Calculated properties

compound & system & functional & remark & energy difference ΔE relative to the polar phase [meV per 4-atom cell] \\
\hline
ML GeSe (structure type: SnS) & in a form with the polar displacement along the diagonal, on its own relaxed lattice & LDA & not checked against measurements & 5.93 \\